Calculated properties

## BaSrHgPb [F4̄3m]
PET-OMAD-S (machine-learned potential) results
Hill shear modulus: 17.77 GPa
Hill Young's modulus E_H: 44.10 GPa
C11: 51.19 GPa
C12: 16.93 GPa
C44: 18.21 GPa
VRH Poisson's ratio: 0.241

## La2GaAl2Ge [P-6m2]
PET-MAD-S 1.6 (machine-learned potential) results
Hill shear modulus: 38.23 GPa
Hill Young's modulus E_H: 95.62 GPa
C11: 123.4 GPa
C12: 41.72 GPa
C13: 42.73 GPa
C33: 83.46 GPa

## Ag₂ZnAlTe₄ [Aem2]
PET-OMat-S (machine-learned potential) results
Hill shear modulus: 11.76 GPa
Hill Young's modulus E_H: 32.20 GPa
maximum zone-centre phonon frequency ω_max of the modelled cell: 308.8 cm-1
energy relative to the ordered I4̄ structure: 8.849 meV atom⁻¹
VRH Poisson's ratio: 0.369
polycrystalline longitudinal sound velocity: 3.219 km s⁻¹

## WTa₅Ag₂ [P4̄m2]
MACE-MPA-0 (machine-learned potential) results
Hill shear modulus: 59.96 GPa
Hill Young's modulus E_H: 160.2 GPa
C11: 272.7 GPa
C12: 97.70 GPa
C13: 106.3 GPa
C33: 303.8 GPa